NbSiC2 (space group P3m1), -2% uniaxial strain along [11-20] / PBEsol / mean transverse strain: 0.487 %
TiNbN2 (space group P4/mmm), uniaxial strain ∥ [001]: -0.8% / PBEsol / mean transverse strain: 0.152 %
h-boron nitride (space group P63/mmc), uniaxial strain ∥ [0001]: -1.5% / rev-vdW-DF2 / mean transverse strain: -0.004 %
MgInAlO4 (space group R3m), +1% uniaxial strain along [1-100] / PBEsol / mean transverse strain: -0.328 %
corundum-type In2O3 (space group R-3c), -3% uniaxial strain along [0001] / PBEsol / mean transverse strain: 0.800 %
3R delafossite YCuO2, uniaxial strain ∥ [0001]: +1% / PBEsol / mean transverse strain: -0.362 %
Ge2ZrTiO6 (space group R3m), uniaxial strain ∥ [0001]: +2.4% / PBEsol / mean transverse strain: -0.470 %
SrCu2Ga (space group R-3m), uniaxial strain ∥ [0001]: -0.5% / r2SCAN / mean transverse strain: 0.034 %
InAlO3 (space group R32), uniaxial strain ∥ [0001]: +0.75% / PBEsol / mean transverse strain: -0.171 %
gamma-indium(II) selenide, uniaxial strain ∥ [0001]: -2% / PBE+D3(BJ) / mean transverse strain: 0.364 %
Sc2VN3 (space group P-3m1), uniaxial strain ∥ [11-20]: +3.6% / LDA / mean transverse strain: -0.752 %
MgCdSSe (space group R3m), uniaxial strain ∥ [0001]: -2.4% / PBEsol / mean transverse strain: 0.737 %